Simulation summary

When a complex of a C interstitial and an Al vacancy defect in PdAl (P2$_{1}$3) is calculated with RPBE + defect scattering theory (remark: not checked against measurements), the Δρ$_{0}$/c in the dilute limit is 32.2 μΩ cm per at.%.

When the rearranged configuration of C initially on the W site in Al$_{5}$W (P6$_{3}$22) is calculated with PBEsol + defect scattering theory (remark: not checked against measurements; only the initial slope, as a whole at.% may add far less; a host atom left its site as it relaxed), the direction-averaged residual resistivity per atomic percent in the dilute limit is 91.2 μΩ cm per at.%.

We ran PBEsol + defect scattering theory on a complex of a Ru interstitial and an Al vacancy defect in Ni$_{2}$Al$_{3}$ (P-3m1) (vacancy on the 2d Al site, in a hole beside the vacant site) (remark: not checked against measurements) and found that its direction-averaged residual resistivity per atomic percent in the dilute limit is 25.4 μΩ cm per at.%.

We ran LAK + defect scattering theory on the rearranged defect that replaces one Au with C in AuAl (P21/m) (cell with β = 92°) (remark: not checked against measurements; less reliable, as a host atom has left its site; another form may be the real one) and found that its direction-averaged residual resistivity per atomic percent in the dilute limit is 26.3 μΩ cm per at.%.

We ran LAK + defect scattering theory on an additional atom of silver in CoSi$_{2}$ (Fm-3m) (in a Co site, the original Co pushed off it) (remark: not checked against measurements; less reliable, as a host atom has left its site) and found that its Δρ$_{0}$/c in the dilute limit is 16.9 μΩ cm per at.%.

When a complex of a N interstitial and an Al vacancy defect in Al$_{8}$Mo$_{3}$ (C2/m) (Al vacancy at the 4i site, nearest neighbor Al at 2.65 Å, β = 101°) is calculated with RPBE + defect scattering theory (remark: not checked against measurements; only the initial slope, as a whole at.% may add far less), the direction-averaged residual resistivity per atomic percent in the dilute limit is 1630 μΩ cm per at.%.

When a complex of a C interstitial and a vanadium vacancy defect in VSi$_{2}$ (P6$_{2}$22) (in a hole beside the vacant site) is calculated with r²SCAN + defect scattering theory (remark: not checked against measurements; only the initial slope, as a whole at.% may add far less), the direction-averaged residual resistivity per atomic percent in the dilute limit is 89.2 μΩ cm per at.%, the dρ_0,a/dc (c → 0) is 110 μΩ cm per at.% and the residual resistivity increase per at.% of defects along [001], dilute limit is 47.3 μΩ cm per at.%.